First-principles data

PBE run on hexagonal Ti2Cr3Si (space group P63/mmc, No. 194) finished: net spin moment = 0.00 μB per atom